amorphous InGaZnO4, O atom (bonded to 1 In, 1 Ga and 1 Zn; 3.09 Å from the defect) at an O vacancy (charge 0; the missing O was bonded to 2 In and 2 Ga; nearest metals In at 1.6 Å, Ga at 2.0 Å, Ga at 2.4 Å, In at 2.6 Å and Zn at 2.9 Å); LAK on r2SCAN geometries (remark: such values missed their lab check; a learned potential made the glass); quadrupole coupling C_Q of ¹⁷O: 3.82 MHz